At the r2SCAN+rVV10 level, PdGa2Br4Cl4 [C2/m] shows an effective mass of electrons of 4.50 m_0.
At the DFT (r2SCAN) level, Mg4MoRh5 [P4/mmm, #123] shows a calculated bandgap energy of 0.00 eV.